Calculated properties

Ca2(C2O4)Cl2·2H2O (C2/m) by r2SCAN => energy spacing of the two uppermost valence bands 0.21 eV
RbTlCdSe2 (C2/m) by r²SCAN+rVV10 => energy spacing of the two uppermost valence bands 0.40 eV
C12H9Cl4NO (P-1) by r²SCAN+rVV10 => energy spacing of the two uppermost valence bands 0.06 eV
Si (P21/m) by r2SCAN => energy spacing of the two uppermost valence bands 0.33 eV